Relaxed structures from a DFT study of these cases, among others:
- the reaction 1/2 Cl2(g) → Cl(surface) on initially bare Pd(110), after adsorbing 1.2 Cl per nm²
- the reaction Cl(g) → Cl(surface) on initially bare Pd(110), after adsorbing 1.2 Cl per nm²
- the reaction HCl(g) → Cl(surface) + 1/2 H2(g) on initially bare Pd(110), after adsorbing 1.2 Cl per nm²
- the removal of one surface atom as Pd(g) on initially bare Pd(110), after adsorbing 1.2 Cl per nm²
- the removal of one surface atom as Pd(g) on bare Pd(110)
- the reaction 1/2 Cl2(g) → Cl(surface) on initially bare Pd(110), after adsorbing 2.3 Cl per nm²
- the reaction Cl(g) → Cl(surface) on initially bare Pd(110), after adsorbing 2.3 Cl per nm²
- the reaction HCl(g) → Cl(surface) + 1/2 H2(g) on initially bare Pd(110), after adsorbing 2.3 Cl per nm²

They can include metastable forms and reference structures, such as a clean host or a free molecule. Learned potentials proposed many of the starting structures, and made any amorphous part.

The starting surface (Pd64, net moment 26.6 μB), relaxed in r2SCAN+rVV10 with the first 24 atoms held:
64
Lattice="11.0037 0 0 0 7.7808 0 0 0 29" pbc="T T F"
Pd 1.375 1.945 2
Pd 4.126 1.945 2
Pd 6.877 1.945 2
Pd 9.628 1.945 2
Pd 1.375 5.836 2
Pd 4.126 5.836 2
Pd 6.877 5.836 2
Pd 9.628 5.836 2
Pd 0 0 3.376
Pd 2.751 0 3.376
Pd 5.502 0 3.376
Pd 8.253 0 3.376
Pd 0 3.89 3.376
Pd 2.751 3.89 3.376
Pd 5.502 3.89 3.376
Pd 8.253 3.89 3.376
Pd 1.375 1.945 4.751
Pd 4.126 1.945 4.751
Pd 6.877 1.945 4.751
Pd 9.628 1.945 4.751
Pd 1.375 5.836 4.751
Pd 4.126 5.836 4.751
Pd 6.877 5.836 4.751
Pd 9.628 5.836 4.751
Pd -0.001 0 6.143
Pd 2.75 0 6.143
Pd 5.501 0 6.143
Pd 8.252 0 6.143
Pd -0.001 3.89 6.143
Pd 2.75 3.89 6.143
Pd 5.501 3.891 6.143
Pd 8.252 3.89 6.143
Pd 1.374 1.945 7.5
Pd 4.125 1.945 7.5
Pd 6.876 1.945 7.5
Pd 9.626 1.945 7.5
Pd 1.374 5.836 7.5
Pd 4.125 5.836 7.5
Pd 6.876 5.835 7.5
Pd 9.627 5.836 7.5
Pd 2.75 0 8.878
Pd 5.501 0 8.878
Pd 8.252 0 8.878
Pd 11.002 0 8.878
Pd 2.749 3.89 8.878
Pd 5.501 3.89 8.879
Pd 8.252 3.89 8.878
Pd 11.002 3.89 8.878
Pd 1.376 1.945 10.296
Pd 4.126 1.945 10.296
Pd 6.877 1.945 10.295
Pd 9.628 1.945 10.296
Pd 1.375 5.835 10.296
Pd 4.127 5.835 10.296
Pd 6.877 5.835 10.296
Pd 9.628 5.835 10.296
Pd 0.001 -0.001 11.553
Pd 5.503 0 11.553
Pd 8.253 0 11.553
Pd 0.001 3.89 11.553
Pd 2.752 3.89 11.553
Pd 5.503 3.89 11.553
Pd 8.254 3.89 11.553
Pd 2.752 7.78 11.553

The surface at one coverage (ClPd64, net moment 26.6 μB), relaxed in r2SCAN+rVV10 with the first 24 atoms held:
65
Lattice="11.0037 0 0 0 7.7808 0 0 0 29" pbc="T T F"
Pd 1.375 1.945 2
Pd 4.126 1.945 2
Pd 6.877 1.945 2
Pd 9.628 1.945 2
Pd 1.375 5.836 2
Pd 4.126 5.836 2
Pd 6.877 5.836 2
Pd 9.628 5.836 2
Pd 0 0 3.376
Pd 2.751 0 3.376
Pd 5.502 0 3.376
Pd 8.253 0 3.376
Pd 0 3.89 3.376
Pd 2.751 3.89 3.376
Pd 5.502 3.89 3.376
Pd 8.253 3.89 3.376
Pd 1.375 1.945 4.751
Pd 4.126 1.945 4.751
Pd 6.877 1.945 4.751
Pd 9.628 1.945 4.751
Pd 1.375 5.836 4.751
Pd 4.126 5.836 4.751
Pd 6.877 5.836 4.751
Pd 9.628 5.836 4.751
Pd 0 0.006 6.139
Pd 2.749 0.005 6.146
Pd 8.255 0.005 6.146
Pd 0 3.884 6.14
Pd 2.749 3.885 6.146
Pd 5.502 3.893 6.145
Pd 8.255 3.885 6.146
Pd 5.502 7.779 6.145
Pd 1.372 1.945 7.516
Pd 4.124 1.945 7.499
Pd 6.88 1.945 7.5
Pd 9.632 1.945 7.516
Pd 1.37 5.836 7.485
Pd 4.124 5.836 7.498
Pd 6.879 5.836 7.498
Pd 9.634 5.836 7.485
Pd 0 0.024 8.898
Pd 2.751 0.007 8.881
Pd 5.502 0.011 8.88
Pd 8.253 0.007 8.881
Pd 0 3.867 8.898
Pd 2.751 3.883 8.881
Pd 5.502 3.879 8.88
Pd 8.253 3.883 8.881
Pd 1.395 5.836 10.223
Pd 9.609 5.836 10.223
Pd 4.118 1.945 10.302
Pd 6.887 1.945 10.302
Pd 4.135 5.836 10.284
Pd 6.869 5.836 10.284
Pd 1.351 1.945 10.356
Pd 9.654 1.945 10.356
Pd 2.757 3.896 11.557
Pd 5.502 3.891 11.552
Pd 8.248 3.896 11.557
Pd 0.001 3.984 11.634
Pd 0.001 7.687 11.634
Pd 2.757 7.775 11.557
Pd 5.502 7.78 11.552
Pd 8.248 7.775 11.557
Cl 0 5.836 13.183

The surface at one coverage (Cl2Pd64, net moment 26.6 μB), relaxed in r2SCAN+rVV10 with the first 24 atoms held:
66
Lattice="11.0037 0 0 0 7.7808 0 0 0 29" pbc="T T F"
Pd 1.375 1.945 2
Pd 4.126 1.945 2
Pd 6.877 1.945 2
Pd 9.628 1.945 2
Pd 1.375 5.836 2
Pd 4.126 5.836 2
Pd 6.877 5.836 2
Pd 9.628 5.836 2
Pd 0 0 3.376
Pd 2.751 0 3.376
Pd 5.502 0 3.376
Pd 8.253 0 3.376
Pd 0 3.89 3.376
Pd 2.751 3.89 3.376
Pd 5.502 3.89 3.376
Pd 8.253 3.89 3.376
Pd 1.375 1.945 4.751
Pd 4.126 1.945 4.751
Pd 6.877 1.945 4.751
Pd 9.628 1.945 4.751
Pd 1.375 5.836 4.751
Pd 4.126 5.836 4.751
Pd 6.877 5.836 4.751
Pd 9.628 5.836 4.751
Pd 5.499 -0.001 6.146
Pd 8.25 0.008 6.14
Pd 2.749 3.899 6.14
Pd 5.499 3.89 6.146
Pd 8.25 3.881 6.14
Pd 11.001 3.89 6.145
Pd 2.749 7.772 6.14
Pd 11.001 7.78 6.145
Pd 1.375 1.944 7.484
Pd 4.118 1.944 7.486
Pd 6.873 1.944 7.516
Pd 9.622 1.944 7.515
Pd 1.371 5.835 7.515
Pd 4.121 5.835 7.516
Pd 6.876 5.835 7.486
Pd 9.619 5.835 7.486
Pd 8.245 0.012 8.897
Pd 2.744 3.903 8.896
Pd 5.494 3.889 8.881
Pd 8.245 3.876 8.896
Pd 10.996 3.889 8.879
Pd 2.744 7.765 8.895
Pd 5.494 7.779 8.881
Pd 10.996 7.78 8.878
Pd 1.339 1.943 10.224
Pd 4.149 1.944 10.231
Pd 6.841 5.834 10.229
Pd 9.648 5.834 10.229
Pd 6.901 1.943 10.345
Pd 9.589 1.943 10.344
Pd 1.396 5.834 10.344
Pd 4.086 5.834 10.345
Pd 2.744 0.089 11.626
Pd 2.744 3.797 11.626
Pd 5.495 3.89 11.563
Pd 10.996 3.888 11.561
Pd 8.245 3.977 11.63
Pd 8.244 7.69 11.63
Pd 5.495 7.778 11.563
Pd 10.995 7.78 11.561
Cl 2.688 1.944 13.167
Cl 8.25 5.833 13.17

The surface at one coverage (Cl4Pd64, net moment 26.1 μB), relaxed in r2SCAN+rVV10 with the first 24 atoms held:
68
Lattice="11.0037 0 0 0 7.7808 0 0 0 29" pbc="T T F"
Pd 1.375 1.945 2
Pd 4.126 1.945 2
Pd 6.877 1.945 2
Pd 9.628 1.945 2
Pd 1.375 5.836 2
Pd 4.126 5.836 2
Pd 6.877 5.836 2
Pd 9.628 5.836 2
Pd 0 0 3.376
Pd 2.751 0 3.376
Pd 5.502 0 3.376
Pd 8.253 0 3.376
Pd 0 3.89 3.376
Pd 2.751 3.89 3.376
Pd 5.502 3.89 3.376
Pd 8.253 3.89 3.376
Pd 1.375 1.945 4.751
Pd 4.126 1.945 4.751
Pd 6.877 1.945 4.751
Pd 9.628 1.945 4.751
Pd 1.375 5.836 4.751
Pd 4.126 5.836 4.751
Pd 6.877 5.836 4.751
Pd 9.628 5.836 4.751
Pd 0 0.007 6.141
Pd 5.502 0.007 6.141
Pd 0 3.884 6.141
Pd 2.751 3.897 6.141
Pd 5.502 3.884 6.141
Pd 8.253 3.897 6.141
Pd 2.751 7.774 6.141
Pd 8.253 7.774 6.141
Pd 1.373 1.945 7.504
Pd 4.129 1.945 7.504
Pd 6.875 1.945 7.504
Pd 9.631 1.945 7.504
Pd 1.378 5.836 7.504
Pd 4.124 5.836 7.504
Pd 6.88 5.836 7.504
Pd 9.626 5.836 7.504
Pd 2.751 0.017 8.893
Pd 8.253 0.017 8.893
Pd 0 3.908 8.893
Pd 2.751 3.873 8.893
Pd 5.502 3.908 8.893
Pd 8.253 3.873 8.893
Pd 0 7.764 8.893
Pd 5.502 7.764 8.893
Pd 1.402 1.945 10.277
Pd 4.1 1.945 10.277
Pd 6.904 1.945 10.277
Pd 9.602 1.945 10.277
Pd 1.349 5.836 10.277
Pd 4.153 5.836 10.277
Pd 6.851 5.836 10.277
Pd 9.655 5.836 10.277
Pd 0 0.083 11.638
Pd 5.502 0.083 11.638
Pd 0 3.807 11.638
Pd 5.502 3.807 11.638
Pd 2.751 3.974 11.638
Pd 8.253 3.974 11.638
Pd 2.751 7.697 11.638
Pd 8.253 7.697 11.638
Cl 0.001 1.945 13.153
Cl 5.502 1.945 13.153
Cl 2.751 5.836 13.153
Cl 8.253 5.836 13.153

The surface at one coverage (Cl6Pd64, net moment 27.3 μB), relaxed in r2SCAN+rVV10 with the first 24 atoms held:
70
Lattice="11.0037 0 0 0 7.7808 0 0 0 29" pbc="T T F"
Pd 1.375 1.945 2
Pd 4.126 1.945 2
Pd 6.877 1.945 2
Pd 9.628 1.945 2
Pd 1.375 5.836 2
Pd 4.126 5.836 2
Pd 6.877 5.836 2
Pd 9.628 5.836 2
Pd 0 0 3.376
Pd 2.751 0 3.376
Pd 5.502 0 3.376
Pd 8.253 0 3.376
Pd 0 3.89 3.376
Pd 2.751 3.89 3.376
Pd 5.502 3.89 3.376
Pd 8.253 3.89 3.376
Pd 1.375 1.945 4.751
Pd 4.126 1.945 4.751
Pd 6.877 1.945 4.751
Pd 9.628 1.945 4.751
Pd 1.375 5.836 4.751
Pd 4.126 5.836 4.751
Pd 6.877 5.836 4.751
Pd 9.628 5.836 4.751
Pd 2.752 0.011 6.141
Pd 5.499 0.011 6.141
Pd 2.752 3.879 6.14
Pd 5.499 3.879 6.14
Pd 8.254 3.902 6.141
Pd 11.001 3.902 6.141
Pd 8.254 7.769 6.14
Pd 11.001 7.769 6.14
Pd 1.369 1.945 7.5
Pd 6.879 1.945 7.5
Pd 9.626 1.945 7.478
Pd 1.377 5.835 7.5
Pd 4.124 5.835 7.478
Pd 6.871 5.835 7.5
Pd 4.124 1.945 7.562
Pd 9.626 5.835 7.561
Pd 2.745 0.004 8.888
Pd 5.5 0.004 8.888
Pd 2.745 3.885 8.887
Pd 5.5 3.884 8.887
Pd 8.248 3.893 8.888
Pd 11.002 3.894 8.889
Pd -0.001 7.775 8.888
Pd 8.247 7.775 8.887
Pd 9.623 1.942 10.205
Pd 4.122 5.833 10.204
Pd 1.373 1.943 10.259
Pd 4.122 1.945 10.335
Pd 6.869 1.942 10.258
Pd 1.368 5.833 10.259
Pd 6.877 5.832 10.256
Pd 9.623 5.835 10.335
Pd 0.015 0.094 11.671
Pd 8.227 0.093 11.67
Pd 0.017 3.791 11.669
Pd 8.224 3.791 11.667
Pd 2.725 3.984 11.671
Pd 5.517 3.986 11.669
Pd 2.724 7.684 11.668
Pd 5.52 7.682 11.666
Cl 4.107 1.941 12.778
Cl 9.627 5.824 12.777
Cl 7.836 1.945 13.149
Cl 0.387 1.942 13.154
Cl 2.342 5.836 13.15
Cl 5.902 5.836 13.15

The surface at one coverage (Cl8Pd64, net moment 25.6 μB), relaxed in r2SCAN+rVV10 with the first 24 atoms held:
72
Lattice="11.0037 0 0 0 7.7808 0 0 0 29" pbc="T T F"
Pd 1.375 1.945 2
Pd 4.126 1.945 2
Pd 6.877 1.945 2
Pd 9.628 1.945 2
Pd 1.375 5.836 2
Pd 4.126 5.836 2
Pd 6.877 5.836 2
Pd 9.628 5.836 2
Pd 0 0 3.376
Pd 2.751 0 3.376
Pd 5.502 0 3.376
Pd 8.253 0 3.376
Pd 0 3.89 3.376
Pd 2.751 3.89 3.376
Pd 5.502 3.89 3.376
Pd 8.253 3.89 3.376
Pd 1.375 1.945 4.751
Pd 4.126 1.945 4.751
Pd 6.877 1.945 4.751
Pd 9.628 1.945 4.751
Pd 1.375 5.836 4.751
Pd 4.126 5.836 4.751
Pd 6.877 5.836 4.751
Pd 9.628 5.836 4.751
Pd 0.004 0.007 6.143
Pd 2.75 0.013 6.139
Pd 5.496 0 6.146
Pd 0.003 3.884 6.142
Pd 2.749 3.883 6.133
Pd 5.5 3.89 6.137
Pd 8.252 3.893 6.139
Pd 8.251 7.77 6.152
Pd 6.879 1.944 7.491
Pd 9.623 1.944 7.492
Pd 1.372 1.957 7.54
Pd 4.132 1.955 7.527
Pd 1.376 5.836 7.486
Pd 4.126 5.836 7.494
Pd 6.879 5.825 7.517
Pd 9.624 5.824 7.501
Pd 2.757 0.01 8.875
Pd 0.004 3.909 8.903
Pd 2.755 3.907 8.873
Pd 5.493 3.909 8.898
Pd 8.262 3.879 8.898
Pd 5.489 7.766 8.899
Pd 8.222 7.751 8.925
Pd 10.999 7.773 8.871
Pd 6.84 1.941 10.218
Pd 9.636 1.926 10.244
Pd 1.369 5.856 10.238
Pd 1.394 1.981 10.265
Pd 4.114 1.985 10.294
Pd 4.106 5.835 10.272
Pd 6.816 5.788 10.327
Pd 9.598 5.797 10.296
Pd 8.244 3.778 11.563
Cl 10.502 7.722 11.598
Pd 2.777 7.755 11.627
Pd 8.092 0.003 11.662
Pd 5.535 3.867 11.731
Pd 2.796 4.034 11.681
Pd 10.937 3.959 11.706
Pd 5.518 7.738 11.67
Cl 1.561 2.165 12.735
Cl 5.04 1.813 13.041
Cl 2.67 5.945 13.134
Cl 5.875 5.31 13.674
Cl 8.239 2.939 13.778
Cl 10.498 5.196 13.777
Pd 8.189 5.265 13.839
Cl 8.113 7.549 14.032

The surface at one coverage (Cl12Pd64, net moment 25.3 μB), relaxed in r2SCAN+rVV10 with the first 24 atoms held:
76
Lattice="11.0037 0 0 0 7.7808 0 0 0 29" pbc="T T F"
Pd 1.375 1.945 2
Pd 4.126 1.945 2
Pd 6.877 1.945 2
Pd 9.628 1.945 2
Pd 1.375 5.836 2
Pd 4.126 5.836 2
Pd 6.877 5.836 2
Pd 9.628 5.836 2
Pd 0 0 3.376
Pd 2.751 0 3.376
Pd 5.502 0 3.376
Pd 8.253 0 3.376
Pd 0 3.89 3.376
Pd 2.751 3.89 3.376
Pd 5.502 3.89 3.376
Pd 8.253 3.89 3.376
Pd 1.375 1.945 4.751
Pd 4.126 1.945 4.751
Pd 6.877 1.945 4.751
Pd 9.628 1.945 4.751
Pd 1.375 5.836 4.751
Pd 4.126 5.836 4.751
Pd 6.877 5.836 4.751
Pd 9.628 5.836 4.751
Pd 8.255 0.004 6.131
Pd 0 3.886 6.133
Pd 2.753 3.894 6.131
Pd 8.249 3.888 6.149
Pd 2.748 7.779 6.149
Pd 5.502 7.776 6.133
Pd 0.005 0.003 6.152
Pd 5.507 3.893 6.152
Pd 4.129 1.945 7.497
Pd 6.881 1.94 7.52
Pd 9.632 1.943 7.521
Pd 1.375 1.95 7.526
Pd 1.379 5.831 7.52
Pd 4.13 5.833 7.521
Pd 6.877 5.841 7.526
Pd 9.631 5.835 7.496
Pd 2.736 0.017 8.905
Pd -0.001 3.889 8.888
Pd 2.748 3.88 8.887
Pd 5.517 3.875 8.916
Pd 8.238 3.908 8.905
Pd 0.015 7.766 8.916
Pd 5.501 7.779 8.888
Pd 8.25 7.771 8.887
Pd 9.626 1.931 10.183
Pd 4.124 5.822 10.183
Pd 4.127 1.948 10.255
Pd 6.843 1.894 10.312
Pd 1.408 2.014 10.346
Pd 1.341 5.784 10.312
Pd 9.629 5.838 10.255
Pd 6.91 5.905 10.346
Pd 2.786 0.058 11.574
Pd 5.507 3.825 11.615
Pd 8.288 3.949 11.574
Pd 0.005 7.716 11.615
Cl 6.805 0.043 11.986
Cl 1.304 3.934 11.986
Cl 9.551 1.875 12.55
Cl 4.049 5.765 12.55
Cl 2.984 1.125 13.68
Cl 6.006 2.852 13.748
Cl 8.486 5.015 13.68
Cl 0.504 6.743 13.748
Pd 8.203 0.492 13.839
Pd 2.701 4.382 13.839
Pd 0.843 1.102 14.547
Pd 6.345 4.992 14.547
Cl 1.201 3.275 15.271
Cl 6.703 7.166 15.271
Cl 9.716 0.994 15.559
Cl 4.214 4.885 15.559

The surface at one coverage (Cl16Pd64, net moment 22.3 μB), relaxed in r2SCAN+rVV10 with the first 24 atoms held:
80
Lattice="11.0037 0 0 0 7.7808 0 0 0 29" pbc="T T F"
Pd 1.375 1.945 2
Pd 4.126 1.945 2
Pd 6.877 1.945 2
Pd 9.628 1.945 2
Pd 1.375 5.836 2
Pd 4.126 5.836 2
Pd 6.877 5.836 2
Pd 9.628 5.836 2
Pd 0 0 3.376
Pd 2.751 0 3.376
Pd 5.502 0 3.376
Pd 8.253 0 3.376
Pd 0 3.89 3.376
Pd 2.751 3.89 3.376
Pd 5.502 3.89 3.376
Pd 8.253 3.89 3.376
Pd 1.375 1.945 4.751
Pd 4.126 1.945 4.751
Pd 6.877 1.945 4.751
Pd 9.628 1.945 4.751
Pd 1.375 5.836 4.751
Pd 4.126 5.836 4.751
Pd 6.877 5.836 4.751
Pd 9.628 5.836 4.751
Pd 2.754 0.006 6.14
Pd 11.002 0.007 6.145
Pd 2.753 3.883 6.145
Pd 5.5 3.897 6.145
Pd 8.256 3.896 6.14
Pd 11.001 3.885 6.14
Pd 5.499 7.775 6.14
Pd 8.255 7.774 6.145
Pd 1.376 1.945 7.529
Pd 6.878 1.945 7.492
Pd 9.613 1.939 7.535
Pd 4.142 1.952 7.536
Pd 1.376 5.835 7.492
Pd 4.111 5.829 7.535
Pd 6.877 5.836 7.529
Pd 9.644 5.842 7.536
Pd 0.011 0.043 8.92
Pd 2.746 0.033 8.898
Pd 2.741 3.848 8.919
Pd 0.004 3.858 8.897
Pd 5.513 3.933 8.92
Pd 8.248 3.924 8.898
Pd 5.506 7.749 8.897
Pd 8.243 7.738 8.919
Pd 6.877 1.944 10.12
Pd 1.375 5.835 10.12
Pd 4.158 1.932 10.211
Pd 9.597 1.959 10.209
Pd 4.095 5.85 10.209
Pd 9.659 5.822 10.211
Pd 1.375 1.947 10.385
Pd 6.877 5.838 10.385
Cl 0.981 0.428 12.412
Cl 1.773 3.498 12.409
Cl 6.483 4.318 12.412
Cl 7.274 7.388 12.408
Cl 4.494 1.645 12.542
Cl 9.262 2.282 12.536
Cl 9.996 5.535 12.542
Cl 3.761 6.172 12.536
Pd 6.878 1.963 12.745
Pd 1.377 5.854 12.745
Pd 10.571 1.215 14.132
Pd 3.19 2.726 14.133
Pd 5.069 5.105 14.132
Pd 8.692 6.616 14.133
Pd 6.882 1.976 15.591
Pd 1.381 5.866 15.591
Cl 1.101 0.373 15.707
Cl 1.659 3.578 15.706
Cl 6.603 4.264 15.707
Cl 7.161 7.468 15.706
Cl 4.561 1.757 15.788
Cl 9.204 2.196 15.782
Cl 10.063 5.647 15.788
Cl 3.702 6.086 15.782
